a-Si4O5N2, one Kr atom, at one cell's bottleneck, in a ring of 8 Si, 3 N and 5 O atoms, centred 1.86 Å from the nearest atom of the undisturbed glass, closest contact Kr to O 2.57 Å by PBE0-D3(BJ) on r2SCAN+rVV10 geometries (remark: not checked against measurements; a learned potential made the glass) → barrier to permeation (highest point of the easiest path through the glass, relative to the free gas) 1.86 eV, barrier to diffusion (highest point of the easiest path through the glass, relative to the lowest site) 1.82 eV
sp²-bonded amorphous BN, one Kr atom, at one cell's bottleneck, in a ring of 6 B and 6 N atoms, centred 1.77 Å from the nearest atom of the undisturbed glass, closest contact Kr to B 2.45 Å by r2SCAN+rVV10 (remark: not checked against measurements; the glass is a bond-switching model) → barrier to permeation (highest point of the easiest path through the glass, relative to the free gas) 5.94 eV, barrier to diffusion (highest point of the easiest path through the glass, relative to the lowest site) 6.37 eV, zero-point correction to the barrier to permeation 0.03 eV
SiOCN (amorphous, 11 at% H, model formula Si40O40N18C10H14), one CH4 molecule by r2SCAN on r2SCAN+rVV10 geometries (remark: not checked against measurements; the glass is a bond-switching model) → barrier to permeation (highest point of the easiest path through the glass, relative to the free gas, median over 5 cells) 1.52 eV, barrier to diffusion (highest point of the easiest path through the glass, relative to the lowest site, median over 5 cells) 1.64 eV
amorphous SiO2, one CO2 molecule, at one cell's bottleneck, in a ring of 8 Si and 8 O atoms, centred 2.31 Å from the nearest atom of the undisturbed glass, closest contact C to O 2.62 Å by rev-vdW-DF2 on r2SCAN+rVV10 geometries (remark: not checked against measurements; a learned potential made the glass) → barrier to permeation (highest point of the easiest path through the glass, relative to the free gas) 0.93 eV, barrier to diffusion (highest point of the easiest path through the glass, relative to the lowest site) 1.23 eV
Si32C16O48H32 model of organosilicate glass (SiCOH) in which one bridge in four is CH2, one H2O molecule, at one cell's bottleneck, in a ring of 9 Si, 1 C and 8 O atoms, centred 2.16 Å from the nearest atom of the undisturbed glass, closest contact H to O 1.68 Å by PBE0-D3(BJ) on r2SCAN+rVV10 geometries (remark: not checked against measurements; the glass is a bond-switching model) → barrier to permeation (highest point of the easiest path through the glass, relative to the free gas) 0.39 eV, barrier to diffusion (highest point of the easiest path through the glass, relative to the lowest site) 0.88 eV
borophosphosilicate glass with a 3:2:14 molar ratio of boron to phosphorus to silicon (model composition Si28B6P4O75), one HF molecule, at one cell's bottleneck, in a ring of 5 Si, 1 B, 1 P and 7 O atoms, centred 2.23 Å from the nearest atom of the undisturbed glass, closest contact H to O 1.66 Å by PBE0-D3(BJ) on r2SCAN+rVV10 geometries (remark: not checked against measurements; the glass is a bond-switching model; for the intact gas, which may also react with the glass) → barrier to permeation (highest point of the easiest path through the glass, relative to the free gas) 0.01 eV, barrier to diffusion (highest point of the easiest path through the glass, relative to the lowest site) 0.65 eV
a-SiCN:H with 39 at.% H (modeled as Si36N22C28H54), one NH3 molecule, at one cell's bottleneck, in a ring of 13 Si, 10 C and 3 N atoms, centred 1.84 Å from the nearest atom of the undisturbed glass, closest contact H to H 2.01 Å by PBE0-D3(BJ) on r2SCAN+rVV10 geometries (remark: not checked against measurements; the glass is a bond-switching model) → barrier to permeation (highest point of the easiest path through the glass, relative to the free gas) 0.36 eV, barrier to diffusion (highest point of the easiest path through the glass, relative to the lowest site) 0.86 eV
amorphous ZrO2, one Kr atom, at one cell's bottleneck, in a ring of 5 Zr and 5 O atoms, centred 1.68 Å from the nearest atom of the undisturbed glass, closest contact Kr to O 2.55 Å by rev-vdW-DF2 on r2SCAN+rVV10 geometries (remark: not checked against measurements; a learned potential made the glass; bonds of the glass change; a lower path may be missing) → barrier to permeation (highest point of the easiest path through the glass, relative to the free gas) 6.44 eV, barrier to diffusion (highest point of the easiest path through the glass, relative to the lowest site) 3.93 eV